DFT results

We ran r²SCAN on a Ge vacancy near the interface of GeO2 on Ge(001) (2.1 Å into the Ge from interface 1, at a site bonded to 4 Ge) (remark: one site in one model; shallow levels aren't counted; the defect moves or rebonds away from this site; includes a wider rearrangement of the stack) and found that its stable charge state at the Ge VBM is 0.00 e and its equilibrium charge state at E$_{F}$ = E$_{C}$ in Ge is -2 e.